Calculated properties

A C atom (bonded to 3 H and N; one of 4 alike) of intact adsorbed Hf(NEtMe)4 on hydroxylated monoclinic (-111) HfO₂ with surface densities of 2.3 × 10¹⁴ cm⁻² terminal OH, 2.3 × 10¹⁴ cm⁻² bridging OH and 2.3 × 10¹⁴ cm⁻² H₂O (coverage 0.76 per nm²) was studied in PBEsol ΔSCF on r2SCAN+rVV10 geometries (remark: not checked against measurements; at best metastable, as a reacted form is lower; a bond of the surface opens), where its C 1s binding-energy shift relative to gas-phase Hf(NEtMe)4 (C bonded to 3 H and N), averaged over 4 atoms of this kind equals -0.88 eV. Within HSE06 ΔSCF on r2SCAN+rVV10 geometries, a C atom (bonded to H and 2 C; one of 5 alike) of intact adsorbed benzaldehyde on dried amorphous SiO₂ surface with strained, exposed Si and a free OH density of 1.4 nm⁻² (coverage 0.69 per nm²) (remark: not checked against measurements; one small patch, and a learned potential made the glass; the surface is metastable, as it has a lower form; at best metastable, as a reacted form is lower; less sure, as electrons probably drifted into a level that the hole pulls down) is found to have a core-level C 1s binding-energy shift (relative to C bonded to H and 2 C in gaseous benzaldehyde, a mean over 5 such atoms) of 0.56 eV.